Relaxed structures from a DFT study of interstitial W at the 90° Shockley partial in Si (Fd-3m)

They can include metastable forms and reference structures, such as a clean host or a free molecule. Learned potentials proposed many of the starting structures, and made any amorphous part.

The defect in the dipole's cell (Si576W, charge +1, net moment 1 μB), relaxed in r2SCAN:
577
Lattice="18.8433 -18.9121 -0.0004 21.0148 18.9121 -0.0003 0 0 15.3992" pbc="T T T"
Si 16.462 -12.99 0.046
Si 23.083 -12.991 0.044
Si 18.676 -12.201 0.039
Si 25.256 -12.158 0.035
Si 11.931 -9.844 0.031
Si 14.171 -9.045 -0.001
Si 9.706 -5.782 0.045
Si 30.731 5.791 0.04
Si 32.956 6.67 0.043
Si 26.257 9.07 0.002
Si 21.786 9.851 -0.001
Si 28.495 9.87 0.028
Si 15.169 12.169 0.037
Si 21.754 12.211 0.043
Si 17.342 13.001 0.045
Si 21.007 -16.152 0.106
Si 16.558 -15.349 0.097
Si 7.474 -6.645 0.051
Si 9.696 -3.366 0.068
Si 31.782 -2.889 0.129
Si 5.066 -2.745 0.111
Si 35.362 2.755 0.112
Si 8.647 2.898 0.128
Si 30.736 3.384 0.079
Si 4.34 3.568 0.103
Si 23.969 12.997 0.052
Si 17.243 15.354 0.104
Si 23.871 15.358 0.098
Si 19.419 16.161 0.107
Si 37.948 -0.394 0.199
Si 2.481 0.403 0.199
Si 4.738 -0.39 0.264
Si 35.691 0.4 0.264
Si 31.348 -0.608 0.533
Si 9.09 0.62 0.533
Si 29.075 -0.633 1.394
Si 11.36 0.63 1.421
Si 15.743 -0.395 1.686
Si 22.411 -0.383 1.747
Si 18.005 0.395 1.748
Si 24.673 0.414 1.683
Si 26.369 -5.927 1.839
Si 26.428 -3.588 1.797
Si 13.149 -3.469 1.821
Si 19.899 -3.54 1.822
Si 28.645 -2.909 1.782
Si 15.449 -2.74 1.815
Si 22.135 -2.734 1.81
Si 18.283 2.743 1.811
Si 24.981 2.766 1.839
Si 11.776 2.911 1.782
Si 20.518 3.549 1.823
Si 27.278 3.512 1.844
Si 13.991 3.597 1.799
Si 14.052 5.935 1.839
Si 27.316 5.944 1.797
Si 15.297 -9.836 1.927
Si 21.947 -9.844 1.915
Si 28.52 -9.796 1.862
Si 17.529 -9.053 1.916
Si 24.143 -9.038 1.904
Si 30.738 -6.785 1.859
Si 17.56 -6.69 1.872
Si 24.163 -6.695 1.861
Si 19.793 -5.9 1.863
Si 13.087 -5.849 1.877
Si 20.627 5.908 1.864
Si 16.258 6.704 1.862
Si 22.86 6.701 1.876
Si 29.589 6.681 1.908
Si 9.686 6.799 1.857
Si 16.281 9.047 1.905
Si 22.899 9.063 1.92
Si 11.904 9.81 1.863
Si 25.131 9.844 1.936
Si 18.477 9.854 1.917
Si 17.696 -16.143 2.03
Si 19.893 -15.349 2.023
Si 13.11 -13.024 1.958
Si 19.787 -12.994 1.971
Si 15.332 -12.205 1.965
Si 21.985 -12.198 1.963
Si 10.815 -9.014 1.954
Si 10.829 -6.61 1.959
Si 32.917 -5.981 1.968
Si 6.317 -5.879 1.981
Si 32.859 -3.649 2.044
Si 6.244 -3.508 2.022
Si 34.988 -2.759 2.039
Si 8.466 -2.645 2.03
Si 31.956 2.669 2.038
Si 5.438 2.77 2.039
Si 34.184 3.519 2.024
Si 7.567 3.662 2.04
Si 7.508 5.993 1.966
Si 29.604 9.069 1.965
Si 18.441 12.208 1.964
Si 25.108 12.218 1.972
Si 20.639 13.003 1.973
Si 20.534 15.359 2.023
Si 22.731 16.152 2.03
Si 1.411 -0.4 2.118
Si 39.017 0.409 2.118
Si 34.623 -0.411 2.213
Si 5.805 0.423 2.213
Si 8.085 -0.308 2.393
Si 32.344 0.327 2.397
Si 12.374 -0.302 3.416
Si 28.015 0.258 3.37
Si 25.722 -0.412 3.585
Si 14.668 0.407 3.587
Si 29.651 -3.742 3.736
Si 16.549 -3.539 3.746
Si 23.192 -3.538 3.739
Si 18.811 -2.753 3.743
Si 25.412 -2.755 3.715
Si 12.026 -2.643 3.739
Si 19.078 -0.402 3.679
Si 21.334 0.404 3.68
Si 14.997 2.75 3.716
Si 21.597 2.754 3.746
Si 17.219 3.539 3.74
Si 10.774 3.759 3.733
Si 18.638 -9.843 3.846
Si 25.226 -9.823 3.834
Si 20.852 -9.051 3.835
Si 14.173 -9.048 3.848
Si 27.423 -9.048 3.789
Si 14.196 -6.665 3.806
Si 20.881 -6.693 3.793
Si 27.425 -6.727 3.769
Si 29.644 -6.049 3.772
Si 16.452 -5.903 3.792
Si 23.095 -5.893 3.782
Si 28.445 2.547 3.828
Si 23.853 3.542 3.753
W 28.463 5.03 3.814
Si 17.322 5.896 3.782
Si 23.967 5.895 3.791
Si 10.78 6.064 3.77
Si 12.998 6.74 3.769
Si 19.536 6.7 3.793
Si 26.208 6.688 3.78
Si 13.002 9.061 3.789
Si 19.57 9.058 3.836
Si 15.199 9.835 3.835
Si 21.784 9.852 3.848
Si 16.556 -15.35 3.947
Si 16.459 -12.991 3.899
Si 23.084 -12.991 3.894
Si 18.673 -12.202 3.89
Si 25.256 -12.157 3.885
Si 11.925 -9.835 3.879
Si 7.475 -6.635 3.903
Si 9.709 -5.779 3.897
Si 9.697 -3.365 3.918
Si 30.773 5.83 3.901
Si 32.998 6.673 3.883
Si 26.274 9.065 3.857
Si 28.496 9.885 3.885
Si 15.169 12.169 3.886
Si 21.754 12.212 3.892
Si 17.342 13.002 3.895
Si 23.968 12.999 3.901
Si 23.871 15.36 3.947
Si 21.008 -16.151 3.956
Si 31.777 -2.878 3.979
Si 5.066 -2.745 3.961
Si 37.947 -0.394 4.049
Si 2.481 0.403 4.049
Si 35.36 2.755 3.964
Si 8.647 2.899 3.977
Si 30.729 3.311 3.956
Si 4.34 3.569 3.953
Si 17.243 15.354 3.954
Si 19.419 16.161 3.957
Si 4.738 -0.39 4.114
Si 35.688 0.399 4.116
Si 31.329 -0.597 4.381
Si 9.09 0.621 4.383
Si 29.058 -0.6 5.263
Si 11.36 0.63 5.272
Si 15.743 -0.395 5.536
Si 24.669 0.397 5.541
Si 26.429 -3.585 5.65
Si 28.64 -2.889 5.628
Si 22.408 -0.392 5.599
Si 18.005 0.394 5.598
Si 11.776 2.911 5.632
Si 13.991 3.597 5.649
Si 28.52 -9.797 5.711
Si 30.738 -6.786 5.707
Si 17.558 -6.691 5.723
Si 24.163 -6.694 5.712
Si 13.087 -5.851 5.728
Si 19.791 -5.902 5.713
Si 26.369 -5.925 5.689
Si 13.149 -3.47 5.671
Si 19.896 -3.543 5.672
Si 15.449 -2.74 5.665
Si 22.132 -2.74 5.662
Si 18.283 2.743 5.662
Si 24.955 2.744 5.663
Si 27.261 3.414 5.708
Si 20.518 3.549 5.676
Si 14.053 5.935 5.689
Si 20.629 5.908 5.711
Si 16.258 6.704 5.712
Si 22.863 6.701 5.717
Si 9.686 6.799 5.707
Si 11.904 9.809 5.712
Si 13.096 -13.023 5.841
Si 19.788 -12.994 5.822
Si 15.322 -12.206 5.816
Si 21.985 -12.198 5.812
Si 15.295 -9.836 5.78
Si 21.947 -9.844 5.765
Si 17.527 -9.054 5.766
Si 10.817 -9.019 5.811
Si 24.143 -9.037 5.754
Si 10.829 -6.613 5.81
Si 32.916 -5.98 5.815
Si 6.317 -5.879 5.836
Si 27.327 5.875 5.787
Si 7.508 5.993 5.816
Si 29.624 6.665 5.838
Si 16.281 9.048 5.755
Si 22.899 9.064 5.765
Si 29.608 9.058 5.8
Si 25.13 9.85 5.778
Si 18.477 9.854 5.766
Si 18.441 12.208 5.814
Si 25.108 12.222 5.819
Si 20.638 13.003 5.823
Si 17.696 -16.143 5.88
Si 19.893 -15.349 5.872
Si 32.857 -3.648 5.89
Si 6.245 -3.508 5.874
Si 34.988 -2.76 5.89
Si 8.466 -2.645 5.88
Si 31.969 2.662 5.916
Si 5.439 2.77 5.889
Si 34.189 3.52 5.88
Si 7.567 3.662 5.89
Si 20.534 15.359 5.873
Si 22.731 16.152 5.88
Si 1.411 -0.4 5.967
Si 39.017 0.409 5.967
Si 34.62 -0.414 6.064
Si 5.805 0.423 6.063
Si 8.086 -0.308 6.243
Si 32.337 0.316 6.248
Si 12.374 -0.303 7.266
Si 28.046 0.313 7.27
Si 25.752 -0.397 7.439
Si 14.668 0.406 7.437
Si 19.079 -0.402 7.53
Si 21.334 0.404 7.53
Si 27.422 -9.048 7.638
Si 20.883 -6.691 7.643
Si 27.425 -6.728 7.618
Si 29.642 -6.047 7.617
Si 16.452 -5.902 7.643
Si 23.098 -5.888 7.632
Si 29.648 -3.74 7.58
Si 16.55 -3.539 7.596
Si 23.2 -3.531 7.59
Si 18.811 -2.752 7.594
Si 25.422 -2.741 7.567
Si 12.025 -2.644 7.589
Si 28.417 2.646 7.62
Si 14.997 2.75 7.565
Si 21.603 2.754 7.595
Si 17.219 3.539 7.59
Si 23.866 3.538 7.602
Si 10.773 3.759 7.583
Si 17.324 5.895 7.631
Si 23.951 5.898 7.64
Si 10.779 6.064 7.62
Si 12.998 6.741 7.619
Si 19.539 6.699 7.642
Si 13.001 9.062 7.639
Si 16.457 -12.99 7.749
Si 23.083 -12.991 7.744
Si 18.672 -12.201 7.739
Si 25.256 -12.158 7.734
Si 11.93 -9.848 7.734
Si 18.638 -9.842 7.696
Si 25.226 -9.824 7.684
Si 14.169 -9.047 7.7
Si 20.853 -9.049 7.685
Si 14.198 -6.666 7.657
Si 9.707 -5.784 7.747
Si 26.198 6.684 7.692
Si 19.571 9.058 7.685
Si 26.26 9.07 7.697
Si 15.198 9.836 7.684
Si 21.786 9.851 7.696
Si 28.498 9.864 7.734
Si 15.168 12.17 7.735
Si 21.754 12.211 7.741
Si 17.342 13.001 7.745
Si 21.007 -16.152 7.806
Si 16.559 -15.349 7.798
Si 7.476 -6.649 7.753
Si 9.696 -3.368 7.768
Si 31.777 -2.888 7.829
Si 5.066 -2.745 7.812
Si 35.364 2.755 7.818
Si 8.647 2.899 7.827
Si 30.737 3.374 7.796
Si 4.34 3.568 7.803
Si 30.73 5.779 7.755
Si 32.953 6.665 7.754
Si 23.969 12.999 7.75
Si 17.243 15.353 7.804
Si 23.871 15.359 7.796
Si 19.419 16.161 7.806
Si 37.946 -0.394 7.898
Si 2.481 0.403 7.899
Si 4.738 -0.39 7.964
Si 35.688 0.399 7.965
Si 31.334 -0.612 8.239
Si 9.09 0.621 8.233
Si 29.064 -0.624 9.122
Si 11.36 0.63 9.121
Si 15.743 -0.395 9.386
Si 22.413 -0.388 9.448
Si 18.005 0.395 9.448
Si 24.675 0.402 9.389
Si 26.369 -5.924 9.539
Si 26.431 -3.586 9.5
Si 13.148 -3.471 9.521
Si 19.899 -3.542 9.522
Si 28.646 -2.903 9.484
Si 15.449 -2.74 9.515
Si 22.135 -2.737 9.512
Si 18.284 2.743 9.512
Si 24.975 2.746 9.52
Si 11.776 2.911 9.481
Si 20.521 3.548 9.525
Si 27.276 3.476 9.54
Si 13.991 3.597 9.499
Si 14.052 5.935 9.538
Si 15.296 -9.837 9.629
Si 21.947 -9.844 9.615
Si 28.52 -9.796 9.561
Si 17.527 -9.053 9.616
Si 24.143 -9.038 9.604
Si 30.736 -6.782 9.556
Si 17.559 -6.691 9.573
Si 24.164 -6.694 9.562
Si 13.086 -5.852 9.578
Si 19.792 -5.9 9.563
Si 20.627 5.907 9.563
Si 27.352 5.853 9.584
Si 16.258 6.704 9.56
Si 22.86 6.7 9.576
Si 9.686 6.8 9.557
Si 16.281 9.048 9.604
Si 22.898 9.063 9.617
Si 11.903 9.812 9.561
Si 25.129 9.847 9.632
Si 18.477 9.854 9.615
Si 17.697 -16.143 9.731
Si 19.893 -15.349 9.722
Si 13.098 -13.017 9.684
Si 19.787 -12.993 9.67
Si 15.323 -12.207 9.668
Si 21.984 -12.198 9.662
Si 10.817 -9.021 9.659
Si 10.829 -6.617 9.66
Si 32.916 -5.982 9.666
Si 6.318 -5.883 9.684
Si 32.858 -3.651 9.742
Si 6.245 -3.511 9.723
Si 34.987 -2.76 9.739
Si 8.466 -2.646 9.729
Si 31.969 2.655 9.749
Si 5.438 2.77 9.738
Si 34.187 3.524 9.728
Si 7.567 3.662 9.74
Si 7.508 5.993 9.666
Si 29.604 6.632 9.658
Si 29.615 9.037 9.658
Si 18.441 12.208 9.663
Si 25.108 12.22 9.668
Si 20.639 13.002 9.672
Si 20.534 15.358 9.723
Si 22.731 16.152 9.729
Si 1.41 -0.4 9.817
Si 39.016 0.409 9.816
Si 34.623 -0.414 9.915
Si 5.805 0.423 9.912
Si 8.085 -0.309 10.092
Si 32.343 0.317 10.097
Si 12.373 -0.302 11.116
Si 28.048 0.311 11.115
Si 25.754 -0.398 11.288
Si 14.667 0.406 11.286
Si 29.65 -3.745 11.436
Si 16.551 -3.538 11.446
Si 23.202 -3.53 11.44
Si 18.813 -2.751 11.443
Si 25.424 -2.741 11.416
Si 12.025 -2.644 11.438
Si 19.081 -0.4 11.379
Si 21.337 0.407 11.379
Si 14.997 2.75 11.415
Si 21.609 2.757 11.445
Si 17.22 3.539 11.44
Si 10.773 3.759 11.432
Si 18.639 -9.841 11.546
Si 25.225 -9.824 11.534
Si 14.171 -9.046 11.549
Si 20.854 -9.048 11.535
Si 27.422 -9.048 11.488
Si 14.199 -6.665 11.507
Si 20.884 -6.69 11.492
Si 27.424 -6.728 11.469
Si 29.643 -6.051 11.471
Si 16.453 -5.901 11.492
Si 23.099 -5.887 11.482
Si 28.405 2.648 11.456
Si 23.872 3.544 11.451
Si 17.32 5.895 11.481
Si 23.971 5.906 11.492
Si 10.779 6.064 11.47
Si 12.998 6.741 11.467
Si 19.534 6.699 11.491
Si 26.223 6.678 11.5
Si 13.001 9.062 11.487
Si 19.57 9.057 11.536
Si 15.199 9.834 11.534
Si 21.785 9.851 11.546
Si 16.559 -15.348 11.647
Si 16.46 -12.989 11.599
Si 23.083 -12.991 11.593
Si 18.674 -12.201 11.59
Si 25.255 -12.158 11.584
Si 11.933 -9.846 11.582
Si 7.477 -6.652 11.602
Si 9.707 -5.784 11.596
Si 9.696 -3.368 11.617
Si 30.732 3.38 11.63
Si 30.726 5.796 11.595
Si 32.955 6.667 11.599
Si 26.26 9.058 11.551
Si 28.497 9.861 11.582
Si 15.17 12.168 11.585
Si 21.753 12.211 11.591
Si 17.342 13.001 11.595
Si 23.968 12.998 11.599
Si 23.871 15.359 11.646
Si 21.008 -16.152 11.656
Si 31.778 -2.887 11.68
Si 5.066 -2.746 11.66
Si 37.947 -0.394 11.748
Si 2.48 0.403 11.748
Si 35.364 2.757 11.664
Si 8.647 2.898 11.677
Si 4.34 3.568 11.653
Si 17.243 15.353 11.653
Si 19.419 16.16 11.656
Si 4.738 -0.39 11.813
Si 35.691 0.401 11.814
Si 31.336 -0.609 12.086
Si 9.09 0.62 12.083
Si 29.064 -0.614 12.97
Si 11.36 0.63 12.971
Si 15.743 -0.395 13.236
Si 24.676 0.403 13.236
Si 28.647 -2.896 13.335
Si 22.413 -0.387 13.298
Si 18.005 0.395 13.297
Si 11.776 2.911 13.331
Si 13.99 3.597 13.348
Si 28.52 -9.797 13.411
Si 30.739 -6.788 13.406
Si 17.56 -6.69 13.422
Si 24.164 -6.693 13.412
Si 13.086 -5.851 13.427
Si 19.793 -5.9 13.413
Si 26.37 -5.923 13.39
Si 26.432 -3.583 13.35
Si 13.149 -3.471 13.371
Si 19.899 -3.541 13.372
Si 15.449 -2.74 13.364
Si 22.135 -2.736 13.36
Si 18.286 2.743 13.362
Si 24.976 2.747 13.371
Si 20.524 3.548 13.374
Si 27.277 3.473 13.39
Si 14.052 5.936 13.388
Si 20.623 5.907 13.411
Si 27.357 5.851 13.406
Si 16.258 6.704 13.412
Si 22.853 6.701 13.414
Si 9.686 6.799 13.406
Si 11.904 9.808 13.411
Si 13.098 -13.016 13.527
Si 19.789 -12.993 13.52
Si 15.324 -12.207 13.516
Si 21.986 -12.197 13.512
Si 15.296 -9.837 13.478
Si 21.947 -9.843 13.465
Si 17.528 -9.053 13.466
Si 10.817 -9.02 13.506
Si 24.143 -9.037 13.454
Si 10.829 -6.615 13.509
Si 32.918 -5.983 13.515
Si 6.317 -5.881 13.53
Si 7.507 5.993 13.515
Si 29.606 6.635 13.507
Si 16.281 9.048 13.455
Si 29.614 9.039 13.508
Si 22.896 9.064 13.468
Si 25.126 9.85 13.476
Si 18.477 9.854 13.466
Si 18.441 12.208 13.514
Si 25.107 12.222 13.52
Si 20.639 13.002 13.523
Si 17.697 -16.143 13.58
Si 19.894 -15.349 13.572
Si 32.86 -3.652 13.59
Si 6.244 -3.509 13.571
Si 34.989 -2.76 13.588
Si 8.466 -2.646 13.579
Si 31.965 2.66 13.589
Si 5.438 2.77 13.588
Si 34.185 3.524 13.575
Si 7.567 3.661 13.589
Si 20.534 15.358 13.573
Si 22.732 16.151 13.579
Si 1.411 -0.401 13.667
Si 39.018 0.409 13.666
Si 34.624 -0.413 13.763
Si 5.805 0.423 13.762
Si 8.085 -0.309 13.942
Si 32.345 0.322 13.942
Si 12.373 -0.302 14.966
Si 28.043 0.321 14.964
Si 25.751 -0.393 15.138
Si 14.668 0.407 15.136
Si 19.079 -0.401 15.229
Si 21.334 0.406 15.228
Si 27.423 -9.049 15.338
Si 20.884 -6.69 15.342
Si 27.426 -6.728 15.318
Si 29.646 -6.053 15.32
Si 16.453 -5.901 15.342
Si 23.098 -5.887 15.331
Si 29.655 -3.747 15.281
Si 16.55 -3.538 15.295
Si 23.2 -3.53 15.289
Si 18.812 -2.751 15.292
Si 25.422 -2.738 15.266
Si 12.025 -2.644 15.288
Si 14.996 2.75 15.264
Si 28.414 2.666 15.322
Si 21.609 2.755 15.298
Si 17.219 3.539 15.289
Si 23.874 3.539 15.303
Si 10.773 3.759 15.282
Si 17.323 5.896 15.332
Si 23.943 5.9 15.339
Si 10.779 6.064 15.32
Si 12.998 6.741 15.318
Si 19.537 6.7 15.342
Si 26.184 6.687 15.283
Si 13.001 9.061 15.339
Si 18.639 -9.841 15.395
Si 25.226 -9.824 15.383
Si 20.854 -9.048 15.385
Si 14.199 -6.664 15.356
Si 19.571 9.058 15.386
Si 15.198 9.835 15.385
